Q: What does HSE06 give for neutral Mg on the Pd site (Mg_Pd) (site 3 of 4) in Ca3 Mg1 Pd8 in Cm (calculated in a cell of 36 atoms)?
A: The DOS within ~0.4 eV of E_F is 0.320 states/eV per atom.

Q: What does optB88-vdW give for Ta incorporated on the Zr sublattice (Ta_Zr) (next to 1 B and 5 N) in B1 N4 Zr5 in I4/m (substituted fraction x = 1/15)?
A: The DOS within ~0.4 eV of E_F is 0.300 states/eV per atom.

Q: What does HSE06 give for Zn incorporated on the Al sublattice (Zn_Al) in Al1 Cu7 in Fm-3m (substituted fraction x = 1/4)?
A: The DOS within ~0.4 eV of E_F is 0.224 states/eV per atom.

Q: What does r2SCAN give for a neutral Mg vacancy (V_Mg) (next to 10 Mg and 2 Pd) in Mg5 Pd1 in P31m (calculated in a cell of 72 atoms)?
A: The DOS within ~0.4 eV of E_F is 0.378 states/eV per atom.

Task: estimate the MN12-SX result for a neutral W vacancy (V_W) in Nb1 S8 Ta2 W1 in P3m1 (calculated in a cell of 48 atoms) (remark: doubtful: the cells may differ in a second way, such as a distortion that only some of them made, so their differences needn't come from the stated change).
Answer: DOS within ~0.4 eV of E_F 0.423 states/eV per atom

Task: estimate the HSE06 result for K incorporated on the Ba sublattice (K_Ba) in As1 Ba2 Pt8 in Cm (substituted fraction x = 1/6).
Answer: DOS within ~0.4 eV of E_F 0.359 states/eV per atom

Q: What does PBEsol give for a neutral Hf vacancy (V_Hf) in Cr1 Hf1 N3 Ti1 in P3m1 (calculated in a cell of 24 atoms) (remark: not the ground state)?
A: The DOS within ~0.4 eV of E_F is 0.348 states/eV per atom, the DOS spin polarization near E_F is 2.69 % and the maximum local spin moment is 2.001 μB.

Task: estimate the mBEEF result for Li incorporated on the Ni sublattice (Li_Ni) in epsilon-FeSi-type NiSi (substituted fraction x = 1/16).
Answer: DOS within ~0.4 eV of E_F 0.357 states/eV per atom

Task: estimate the r²SCAN+D3(BJ)-ATM result for neutral Ga on the Sc site (Ga_Sc) in Ga9 Hf2 Sc1 in P4/mmm (calculated in a cell of 48 atoms).
Answer: DOS within ~0.4 eV of E_F 0.342 states/eV per atom

Q: What does PBEsol give for Pd incorporated on the Ni sublattice (Pd_Ni) (next to 8 Ni and 4 Pt) in Ni2 Pt1 in C2/m (substituted fraction x = 1/24)?
A: The DOS within ~0.4 eV of E_F is 1.496 states/eV per atom, the DOS spin polarization near E_F is -45.19 %, the total magnetization of the cell is 19.9 μB and the maximum local spin moment is 0.729 μB.

Task: estimate the mBEEF result for a neutral Sb vacancy (Vac_Sb) in Sb2 Ti6 V1 in P-62m (calculated in a cell of 27 atoms).
Answer: DOS within ~0.4 eV of E_F 1.093 states/eV per atom

Task: estimate the r²SCAN+SOC result for neutral Sr on the Ca site (Sr_Ca) (next to 3 Ca, 1 Sr and 12 Zn) in ordered Sr0.25Ca0.75Zn2 in P3m1 (calculated in a cell of 36 atoms).
Answer: DOS within ~0.4 eV of E_F 0.437 states/eV per atom

Task: estimate the BEEF-vdW result for VCoNi2 in P4/mmm (remark: doubtful: the average over energy may be far from the value at the Fermi level itself, and can even change the other way).
Answer: DOS within ~0.4 eV of E_F 1.097 states/eV per atom

Task: estimate the BEEF-vdW result for a neutral Cu-on-Zn antisite in Ti6CuZn in P4/mmm (32-atom cell).
Answer: DOS within ~0.4 eV of E_F 1.437 states/eV per atom

Q: What does mBEEF give for a neutral Se vacancy (V_Se) (site 1 of 2) in Ge1 Sc4 Se3 in I4/mmm (calculated in a cell of 32 atoms)?
A: The DOS within ~0.4 eV of E_F is 0.418 states/eV per atom.

Q: What does HSE06 give for As incorporated on the Ge sublattice (As_Ge) (site 5 of 6) in C1 Ge6 in C2/m (substituted fraction x = 1/24)?
A: The DOS within ~0.4 eV of E_F is 0.086 states/eV per atom.

Q: What does HSE06 give for a neutral Ru vacancy (V_Ru) (site 2 of 3) in Al4 Ir3 Ru3 Ti2 in Imm2 (calculated in a cell of 24 atoms)?
A: The DOS within ~0.4 eV of E_F is 0.141 states/eV per atom.

Q: What does r²SCAN+SOC give for Al incorporated on the Ga sublattice (Al_Ga) in Ga1 La2 Te1 in Cmcm (substituted fraction x = 1/8)?
A: The DOS within ~0.4 eV of E_F is 0.709 states/eV per atom.

Q: What does TASK give for Co incorporated on the Cu sublattice (Co_Cu) in Cu1 Pt7 in Fm-3m (substituted fraction x = 1/4)?
A: The DOS within ~0.4 eV of E_F is 1.037 states/eV per atom, the DOS spin polarization near E_F is -7.78 %, the total magnetization of the cell is 5.209 μB and the maximum local spin moment is 2.459 μB.

Task: estimate the BEEF-vdW result for Ca1 Mg4 Sn3 in P4/mmm.
Answer: DOS within ~0.4 eV of E_F 0.254 states/eV per atom

Task: estimate the MS-PBEl result for neutral Sc on the Ag site (Sc_Ag) in Ag1 Sc2 Si2 in P4/mbm (calculated in a cell of 30 atoms).
Answer: DOS within ~0.4 eV of E_F 0.462 states/eV per atom

Q: What does rVV10 give for Mo1 Nb1 S8 V2 in Imm2?
A: The DOS within ~0.4 eV of E_F is 0.470 states/eV per atom, the DOS spin polarization near E_F is -21.60 % and the maximum local spin moment is 0.838 μB.

Q: What does r2SCAN give for Ag incorporated on the Pt sublattice (Ag_Pt) (next to 3 Al and 6 Hf) in Al1 Hf1 Pt1 in P-62m (substituted fraction x = 1/9)?
A: The DOS within ~0.4 eV of E_F is 0.342 states/eV per atom.

Task: estimate the r2SCAN result for a neutral Sr vacancy (V_Sr) in In1 Sr2 in I4/mmm (calculated in a cell of 27 atoms).
Answer: DOS within ~0.4 eV of E_F 0.716 states/eV per atom

Q: What does LDA give for a neutral Nb vacancy (V_Nb) in Ge1 Nb1 Pd1 in P-62m (calculated in a cell of 27 atoms)?
A: The DOS within ~0.4 eV of E_F is 0.656 states/eV per atom.

Task: estimate the optB88-vdW result for a neutral H interstitial (H_i) in Ge3 Ir4 Mg1 Sr2 in P-4m2 (calculated in a cell of 30 atoms).
Answer: DOS within ~0.4 eV of E_F 0.363 states/eV per atom

Task: estimate the PBEsol result for Bi incorporated on the Nb sublattice (Bi_Nb) in C1 Nb2 in P-3m1 (substituted fraction x = 1/18).
Answer: DOS within ~0.4 eV of E_F 0.433 states/eV per atom

Task: estimate the optB88-vdW result for the neutral F self-interstitial (F_i) in F2 O1 Sb2 Sr2 Zr2 in I4/mmm (calculated in a cell of 36 atoms).
Answer: DOS within ~0.4 eV of E_F 0.284 states/eV per atom

Q: What does SG4 give for IrIn6 in P4/mmm?
A: The DOS within ~0.4 eV of E_F is 0.478 states/eV per atom.

Q: What does PBEsol give for a neutral Sn vacancy (V_Sn) (site 1 of 6) in ordered Sn0.6Si0.4 in Cm (calculated in a cell of 30 atoms)?
A: The DOS within ~0.4 eV of E_F is 0.244 states/eV per atom.

Task: estimate the r2SCAN result for a neutral Sb vacancy (V_Sb) (next to 2 Ga and 2 In) in As3 Ga2 In4 Sb3 in Pm (calculated in a cell of 24 atoms).
Answer: DOS within ~0.4 eV of E_F 0.181 states/eV per atom

Task: estimate the HSE06 result for Mo substituting for Ti in Ti3AuH3 in Pm-3n (1 in 12).
Answer: DOS within ~0.4 eV of E_F 0.297 states/eV per atom